With r2SCAN, we obtain for the Σ33 (554)[1-10] symmetric tilt grain boundary in bcc Mo (remark: this method missed its lab check) a grain boundary energy (γ$_{gb}$) of 2.142 J/m2 and a V$_{xs}$/A of 0.27 Å. With PBEsol ΔSCF on r²SCAN+rVV10 geometries, we obtain for an O atom (bonded to H and C, and to Zn of the surface; donating an H bond to O) of intact adsorbed EtOH on bare a-InGaZnO$_4$ (adsorbate coverage of 0.86 per nm²) (remark: its lab check passed, but had no case like this; one small patch, and a learned potential made the glass) a BE(O 1s) relative to E$_{vac}$ of the surface prior to adsorption (single-line experimental calibration) of 538.87 eV and an O 1s chemical shift referenced to the substrate's own O 1s line of 2.78 eV. Calculations on P21/c-HfO$_2$ (in-plane lattice fixed to the polar phase's (001) plane at +1% biaxial strain, most stable orientation of this phase) with r²SCAN+rVV10 (remark: not checked against measurements) yield a smallest pseudocubic lattice constant of 5.069 Å, an intermediate-length cell edge in the pseudocubic setting of 5.204 Å and a length of the longest pseudocubic cell edge of 5.283 Å. With transition-state theory on HSE06-D3(BJ)//r²SCAN+rVV10, we obtain for the etch step (*O)2SiF2 + HF(g) → (*O)SiF3 + *OH (HF breaking the Si-O back bond) on amorphous SiO2 with 4.1 OH per nm² (at a site where one Si atom starts bonded to F at 1.58, F at 1.58, O at 1.59, O at 1.61 Å, 1.45 nm² cell) (remark: r2SCAN+rVV10 missed its lab check on barriers; one patch of a glass that a learned potential made; one site of one small amorphous model; the surface is metastable, as it has a lower form) a log10 r (r in s⁻¹ per free site) from the gas phase at 1 Torr, 25 °C of -6.7, a log10 r (r in s⁻¹ per free site) from the gas phase at 1 Torr, 250 °C of -2.8, a log10 r (r in s⁻¹ per free site) from the gas phase at 1 Torr, 600 °C of -0.7, a base-10 logarithm of the forward rate constant in s⁻¹ at 25 °C, with the adsorbed state as the initial state of 0.0 and a base-10 logarithm of the forward rate constant in s⁻¹ at 250 °C, with the adsorbed state as the initial state of 5.4. Calculations on the decomposition of surface-bound CH$_2$CHC(O)CHCCHC to surface-bound CHCHC(O)CHCCHC and hydrogen adatom on Ru(0001) with optB88-vdW//rev-vdW-DF2 (remark: the same calculation in rev-vdW-DF2 missed its lab check) yield an activation barrier relative to the adsorbed reactant of 0.45 eV. With r²SCAN on HSE06 geometries, we obtain for Vac$_{N}$ in BN in F$\bar{4}$3m, cubic (charge 0, spin 1/2, about D2d symmetry, nucleus: N with 4 B at 1.56 Å, 3.89 Å from the atom with the most spin, mean of 8 alike) (remark: in a test radical the isotropic part was over 25% off the all-electron value) an isotropic hyperfine parameter A$_{iso}$ of ¹⁴N of 1.09 MHz and a dipolar hyperfine coupling T of ¹⁴N (A∥ = A$_{iso}$ + 2T) of 0.17 MHz. Calculations on CH$_2$CCCH$_2$CHC* + O* -> CH$_2$CCCHCHC* + OH* on Ir (211) with optB88-vdW//rev-vdW-DF2 (remark: the same calculation in rev-vdW-DF2 missed its lab check) yield a ΔE‡ from the separately adsorbed reactants of 1.29 eV. With r²SCAN+rVV10, we obtain for bis(1-dimethylamino-2-propoxo)copper adsorbed on bare Cu(111) (molecularly adsorbed at 0.67 per nm²) (remark: partly dissociated, with a bond stretched by over 18%) an E$_{def}$(surface) of 0.27 eV, a molecular deformation energy on adsorption of 1.70 eV, an interaction energy of the strained adsorbate and surface in the distortion/interaction analysis of -4.77 eV and a nonlocal vdW term of the adsorption energy of -1.16 eV. With rev-vdW-DF2, we obtain for a single Ge adatom on clean Si(100)-p(2×2) with buckled dimers (remark: not checked against measurements; probably depends on the cell's size) an E$_{ad}$, free-atom reference (negative for exothermic adsorption) of -3.624 eV. Calculations on the gas-phase reaction SiF4(AsH3) → SiF4 + AsH3 with PBE0-D3(BJ) (remark: not checked against measurements; a ligand is only loosely held) yield a BDE at 298 K of 3.3 kJ/mol and a reaction entropy change at 298 K, 1 bar of 92 J/(mol K). With rev-vdW-DF2, we obtain for the reaction SiF3CH3* → SiF2CH3* + F* on W(110) (remark: not checked against measurements) a reaction energy at infinite separation of the adsorbed species of -0.63 eV. Calculations on the gas-phase reaction Al(C2H5)2(CH3) → Al(C2H5)(CH3) + C2H5 with optB88-vdW//PBE0-D3(BJ) (remark: not checked against measurements) yield a ΔH$_{rxn}$ at 298 K of 298.6 kJ/mol. With transition-state theory on RPBE//r²SCAN+rVV10, we obtain for the reaction O-AlMe(OiPr)* + H2O → O-Al(OH)(OiPr)* + CH4 (co-reactant's ligand exchange; following O-H* + AlMe2(OiPr) → O-AlMe(OiPr)* + CH4; the grafted Al is bonded to one O and one OH of the surface) on α-Al$_2$O$_3$(0001), hydroxylated, 15.3 bridging OH groups/nm² (in-plane supercell area 1.37 nm²) (remark: r2SCAN+rVV10 missed its lab check on barriers) a log10 r (r in s⁻¹ per free site), from the gas phase at 1 Torr and 100 °C of -5.8, a log10 r (r in s⁻¹ per free site), from the gas phase at 1 Torr and 200 °C of -4.3, a log10 r (r in s⁻¹ per free site), from the gas phase at 1 Torr and 300 °C of -3.2, a log10 r (r in s⁻¹ per free site), from the gas phase at 1 Torr and 400 °C of -2.5 and a base-10 logarithm of the rate constant (s⁻¹) at 100 °C, with the adsorbed state as the initial state of 2.9. With r²SCAN-D4//ωB97X-D3(BJ), we obtain for the gas-phase dissociation SnEt2Cl → SnEt2 + Cl (remark: not checked against measurements) a dissociation energy at 0 K of 3.28 eV. Calculations on the aqueous cleavage of the Si-O bond of Si-OH at a corner of the cube Si8O12, whose other corners bear H (a cluster model of SiO2) by HF with H3O⁺ (3 further explicit waters, etchant at 1 mol/L, its parts already together, associative path) with PBE0-D3(BJ)/SMD//B3LYP-D4 (remark: this method missed its lab check) yield a free energy of the pre-reaction complex with respect to the isolated reactants at 25 °C of 23.4 kJ/mol, a relative Gibbs free energy of TS1 (Si-F bond forming and 2 H transfers, 25 °C, separated reactants set to zero) of 74.5 kJ/mol, a free energy of intermediate 1 (adduct) at 25 °C with respect to the separated reactants of 53.2 kJ/mol, a Gibbs free energy change from the separated reactants to the second intermediate, an adduct, at 25 °C of 38.9 kJ/mol, a Gibbs free energy of TS3 (Si-O bond cleavage) relative to the separated reactants at 25 °C of 65.5 kJ/mol and a Gibbs free energy of the product complex relative to the separated reactants at 25 °C of 14.0 kJ/mol. Calculations on the gas-phase dissociative ionization e⁻ + SiH(vinyl) → SiH⁺ + C2H3 + 2 e⁻ with CCSD(T)//ωB97X-D3(BJ) (remark: not checked against measurements) yield a thermochemical threshold at 0 K of 11.51 eV.